DFT results

DFT (r2SCAN) run on GaB2Sb3 in P3m1 finished: density = 5.900 g/cm³, mean distance to the nearest neighbour = 2.335 Å, lattice constant a = 3.905 Å, lattice constant c = 9.733 Å, mean distance from the Sb site to its first shell of neighbours = 2.345 Å
DFT (r2SCAN) run on SrPdZnGa2 in I-4m2 finished: density = 6.553 g/cm³, mean distance to the nearest neighbour = 2.709 Å, lattice constant a = 4.502 Å, lattice constant c = 9.972 Å, mean distance from the Pd site to its 4 nearest neighbours = 2.546 Å
DFT (r2SCAN) run on SnC in Imm2 finished: density = 6.610 g/cm³, mean distance to the nearest neighbour = 1.897 Å, lattice constant a = 3.559 Å, lattice constant b = 10.22 Å, lattice constant c = 5.420 Å, mean distance from the Sn site to its first shell of neighbours = 2.281 Å
DFT-PBEsol run on YNiAs in P-6m2 finished: density = 6.937 g/cm³, mean distance to the nearest neighbour = 2.538 Å, lattice constant a = 3.990 Å, lattice constant c = 3.864 Å, mean distance from the As site to its 3 nearest neighbours = 2.304 Å
DFT (r2SCAN) run on ZnCdC2N4 in R-3m, 2 + 2 superlattice finished: density = 4.483 g/cm³, mean distance to the nearest neighbour = 1.492 Å, lattice constant a = 3.390 Å, lattice constant c = 57.56 Å, mean distance from Cd to its 6 nearest neighbours = 2.336 Å, mean distance from Zn to its 6 nearest neighbours = 2.228 Å
DFT (r2SCAN) run on Mo in Im-3m, +0.8% biaxial strain in the (110) plane finished: density = 10.10 g/cm³, mean distance to the nearest neighbour = 2.723 Å, shortest distance from Mo to its first shell of neighbours = 2.723 Å, longest distance from Mo to its first shell of neighbours = 2.750 Å, strain normal to the (110) plane = -0.693 % [experiment: unstrained Mo (cubic, Im-3m): density 10.2 g/cm³]
DFT (r2SCAN) run on Mo2Al3 in Fdd2 finished: density = 6.059 g/cm³, mean distance to the nearest neighbour = 2.574 Å, lattice constant a = 9.012 Å, lattice constant b = 12.63 Å, lattice constant c = 5.256 Å, mean distance from the Mo site to its 13 nearest neighbours = 2.867 Å
DFT-PBEsol run on orthorhombic Ag5 Cr1 in Cmmm finished: density = 9.923 g/cm³, mean distance to the nearest neighbour = 2.841 Å, lattice constant a = 4.056 Å, lattice constant b = 12.10 Å, lattice constant c = 4.033 Å, mean distance from the Ag site to its 12 nearest neighbours = 2.859 Å
DFT (r2SCAN) run on Sc4RuAg3 in P4/mmm finished: density = 6.620 g/cm³, mean distance to the nearest neighbour = 2.883 Å, lattice constant a = 3.306 Å, lattice constant c = 13.88 Å, mean distance from the Ru site to its 8 nearest neighbours = 2.784 Å
rVV10 run on trigonal Hf1 S1 Te1 in P3m1 finished: density = 6.889 g/cm³, mean distance to the nearest neighbour = 2.686 Å, lattice constant a = 3.837 Å, lattice constant c = 12.79 Å, mean distance from the Hf site to its 6 nearest neighbours = 2.746 Å
hybrid DFT (HSE06) run on monoclinic Be1 Hg3 Mg2 Se3 Te3 in Cm finished: density = 6.105 g/cm³, mean distance to the nearest neighbour = 2.563 Å, lattice constant a = 7.514 Å, lattice constant b = 13.05 Å, lattice constant c = 7.527 Å, β of the conventional cell = 109.4 °
DFT-PBEsol run on monoclinic In3 Sb2 Te6 Y1 in Cm finished: density = 6.206 g/cm³, mean distance to the nearest neighbour = 3.089 Å, lattice constant a = 7.482 Å, lattice constant b = 12.98 Å, lattice constant c = 8.336 Å, β of the conventional cell = 107.5 °